{"formula": "trigonal BiCs3As2F18", "sg": "P-3", "xc": "PET-MAD-S 1.6 (machine-learned potential)", "VRH shear modulus G [GPa]": 8.08, "Young's modulus E in the Hill approximation [GPa]": 20.66, "highest Γ-point phonon frequency of the simulation cell [cm-1]": 687.3, "energy relative to the composition-weighted average of CsAsF6 and CsBiF6 in their R-3 forms [meV atom⁻¹]": 3.924, "polycrystalline Poisson's ratio ν (Hill average)": 0.279, "longitudinal wave velocity of the polycrystalline aggregate [km/s]": 2.479}
{"formula": "rock-salt ZnO", "sg": "Fm-3m", "xc": "MACE-MPA-0 (machine-learned potential)", "VRH shear modulus G [GPa]": 67.05, "Young's modulus E in the Hill approximation [GPa]": 179.2, "elastic tensor component C11 [GPa]": 241.7, "elastic tensor component C12 [GPa]": 153.1, "elastic tensor component C44 [GPa]": 88.50, "polycrystalline Poisson's ratio ν (Hill average)": 0.337, "experiment": "ZnO (P63mc): shear modulus = 47 GPa, Poisson's ratio = 0.36 (polycrystal, 298 K); ZnO (hexagonal, P63mc): Young's modulus = 122 GPa (293 K, polycrystal average from single-crystal data)"}